* Ba12V4O19 (C2/m): r²SCAN+U computed full band gap of the gapped spin channel 3.19 eV
* VRhIr4 (Cmmm): r²SCAN average Bader volume per V atom 8.5 Å3, average Bader volume per Rh atom 13.6 Å3, average Bader volume per Ir atom 15.3 Å3
* ScZr2Co3 (P4/mmm): r²SCAN magnetic moment 0.37 Bohr magnetons per atom
* La4Ir (Cmce), 193Ir Mössbauer spectrum: r²SCAN Ir isomer shift relative to Ir metal 3.66 mm/s
* Pt3P2S8 (P-3m1): r²SCAN + spin-orbit coupling spin-orbit-induced spin splitting in the valence band 0.00 meV, valence-band linear Rashba/Dresselhaus spin-splitting coefficient 0.00 eV Å, conduction-band spin splitting Δ_c 0.00 meV, k-linear conduction-band spin-splitting coefficient 0.00 eV Å
* RaSrSe2 (R-3m): r²SCAN+rVV10 hull distance 23 meV atom⁻¹, cohesive energy of the solid 4.55 eV atom⁻¹, density 5.64 g/cm^3, SOC-corrected formation energy -2.296 eV atom⁻¹
* ScHf3N (Pmn2_1): r²SCAN N quadrupolar coupling constant C_Q (absolute value) 0.217 MHz, highest pure quadrupole resonance frequency of nitrogen 0.189 MHz
* Li2Ba2Cd (Immm): r²SCAN absorptive part of the interband relative permittivity at 0.5 eV 44, absorptive part of the interband relative permittivity at 0.75 eV 38, absorptive part of the interband relative permittivity at 1 eV 24, absorptive part of the interband relative permittivity at 1.25 eV 22, absorptive part of the interband relative permittivity at 1.5 eV 18, absorptive part of the interband relative permittivity at 2 eV 11
* Ti5CoAs2 (I4/mcm): r²SCAN average Bader volume per Ti atom 11.5 Å3, average Bader volume per Co atom 17.9 Å3, average Bader volume per As atom 23.2 Å3
* SrZn(SeO3)2 (P21/c): r²SCAN E_form -1.63 eV atom⁻¹
* La3FeWO6S3 (P6_3/m): r²SCAN average on-site plus induced spin moment μ_s per Fe 4.7 μ_B
* Ca2Cu5Zn5 (Pmmm): r²SCAN 450 nm reflectance 54 %, 550 nm reflectance 79 %, 633 nm reflectance 84 %, 650 nm reflectance 84 %
* BaSnSb (P-6m2): r²SCAN+rVV10 plasma frequency 4.00 eV, root-mean-square Fermi velocity 7.08 ×10⁵ m/s, bulk resistivity × electron mean free path 23.0 ×10⁻¹⁶ Ω m², plasma frequency along the direction where it is lowest 3.98 eV, maximum plasma frequency 4.05 eV, resistivity–mean free path product along the best axis 22.3 ×10⁻¹⁶ Ω m²
* Ca4Te2SeS (P2/m): r²SCAN+rVV10 ratio of bulk to shear moduli (K/G) 1.48, longitudinal sound velocity 4.87 km/s, transverse sound velocity 2.90 km/s, average sound velocity 3.21 km/s, Debye temperature T_D 315 K, glass limit of κ_lat 0.64 W/(m·K)
* NbVO4 (C2/c): HSE06 computed smallest valence-to-conduction band separation at the same k-point 2.23 eV
* TlPbMn2Cl8 (P-3): r²SCAN+U+rVV10 magnetic moment 0.75 Bohr magnetons per atom
* Sc3ZrRu4 (R-3m): r²SCAN Zr–Ru nearest-neighbor distance 2.75 Å, Sc–Ru nearest-neighbor distance 2.76 Å
* C8H10Ag2N6O4S (C2/c): r²SCAN+rVV10 volume per atom 9.6 Å3/atom
* Ni3Al7 (Im-3m): r²SCAN shear modulus 74.9 GPa, elastic modulus (E) 188 GPa, lateral contraction ratio ν 0.25, density 4.22 g/cm^3, bulk modulus of elasticity 126 GPa, A^U 0.13
* YbMgH4 (Cmc2_1): r²SCAN shifted to the HSE06 gap computed onset energy in excess of the band gap E_g 0.31 eV, direct optical absorption onset E_onset at 10 μm⁻¹ 2.13 eV, direct contribution to the absorption coefficient at 589 nm 6.8 per μm, limiting efficiency of a 0.5-micrometre-thick solar cell based on the direct absorption spectrum 17.6 %
* LaPO4 (Cmcm): r²SCAN O 2p electron count per atom (filled states) 4.9, centre of gravity of the occupied O 2p states with respect to the top of the valence band -2.41 eV
* Cr2NiIr2 (C2/m): r²SCAN average Bader volume per Cr atom 9.6 Å3, average Bader volume per Ni atom 11.0 Å3, average Bader volume per Ir atom 17.3 Å3
* Tl2PtNp3O12 (R-3m): r²SCAN hull distance 80 meV atom⁻¹, cohesive energy of the solid 5.40 eV atom⁻¹, density 7.98 g/cm^3, SOC-corrected formation energy -2.263 eV atom⁻¹
* La2Ni4SnAs3 (P-4m2): r²SCAN average Bader volume per La atom 20.8 Å3, average Bader volume per Ni atom 14.0 Å3, average Bader volume per Sn atom 19.9 Å3, average Bader volume per As atom 20.1 Å3